{"compound": "tetragonal Hf₂Pd₉Zn", "space_group": "No. 123", "method": "r2SCAN meta-GGA", "Im ε_inter at ħω = 3 eV": 18, "Im ε_inter at ħω = 5 eV": 7.7}
{"compound": "tetragonal ScTi₂Co₂", "space_group": "No. 127", "method": "r2SCAN meta-GGA", "Im ε_inter at ħω = 3 eV": 20, "Im ε_inter at ħω = 5 eV": 7.9}
{"compound": "orthorhombic La₂Cu₃Ge", "space_group": "No. 69", "method": "r2SCAN meta-GGA", "Im ε_inter at ħω = 3 eV": 9.0, "Im ε_inter at ħω = 5 eV": 7.9}
{"compound": "LaSnGe", "space_group": "Cmcm", "method": "r2SCAN meta-GGA", "Im ε_inter at ħω = 0.5 eV": 35, "Im ε_inter at ħω = 0.75 eV": 38, "Im ε_inter at ħω = 1 eV": 25, "Im ε_inter at ħω = 1.25 eV": 20, "Im ε_inter at ħω = 1.5 eV": 20, "Im ε_inter at ħω = 2 eV": 14}
{"compound": "tetragonal Sc₂Pd₉Au", "space_group": "No. 123", "method": "r2SCAN meta-GGA", "Im ε_inter at ħω = 3 eV": 15, "Im ε_inter at ħω = 5 eV": 6.6}
{"compound": "La2Co2Cl", "space_group": "P-6m2", "method": "r2SCAN meta-GGA", "Im ε_inter at ħω = 3 eV": 13, "Im ε_inter at ħω = 5 eV": 5.1}
{"compound": "Y5GaAl4", "space_group": "P4/mmm", "method": "r2SCAN meta-GGA", "Im ε_inter at ħω = 3 eV": 15, "Im ε_inter at ħω = 5 eV": 4.3}
{"compound": "Ta3MoGa2C2", "space_group": "P3m1", "method": "r2SCAN meta-GGA", "Im ε_inter at ħω = 0.5 eV": 42, "Im ε_inter at ħω = 0.75 eV": 32, "Im ε_inter at ħω = 1 eV": 34, "Im ε_inter at ħω = 1.25 eV": 36, "Im ε_inter at ħω = 1.5 eV": 23, "Im ε_inter at ħω = 2 eV": 15}